DFT results

According to r²SCAN, RhGa on CdS(0001) has a specific interface energy γi of 0.88 J/m².

At the r²SCAN level, the TaNi2Ga/6H-SiC(000-1) interface shows a specific interface energy γi of 1.60 J/m².

According to r²SCAN, the La4Rh3/SiGe(001) interface has a specific interface energy γi of -0.56 J/m².

According to r²SCAN, the IrGe/Ga2AsP(001) interface has a specific interface energy γi of 1.05 J/m².

According to r²SCAN, the Pt5Ga3/germanium(111) interface has a specific interface energy γi of 0.34 J/m².

At the r²SCAN level, the YAg/germanium(001) interface shows a specific interface energy γi of -1.32 J/m².

At the r²SCAN level, the iridium oxide/diamond(001) interface shows a specific interface energy γi of 2.67 J/m².

According to r²SCAN, the tantalum carbide/gallium arsenide (001) interface has a specific interface energy γi of 1.44 J/m².

At the r²SCAN level, the vanadium aluminum carbide/germanium(111) interface shows a specific interface energy γi of 0.44 J/m².

According to r²SCAN, the YIn/silicon(111) interface has a specific interface energy γi of 0.31 J/m².

According to r²SCAN, Mg on AlSb(001) has a specific interface energy γi of 0.15 J/m².

According to r²SCAN, the magnesium/3C-SiC(001) interface has a specific interface energy γi of 1.71 J/m².

According to r²SCAN, VIr on GaAs(001) has a specific interface energy γi of 1.43 J/m².

According to r²SCAN, the MoNi4/zinc oxide (10-10) interface has a specific interface energy γi of 2.12 J/m².

At the r²SCAN level, the lithium/indium phosphide (110) interface shows a specific interface energy γi of -3.01 J/m².

According to r²SCAN, the dimolybdenum boride/O-terminated diamond(110) interface has a specific interface energy γi of -1.03 J/m².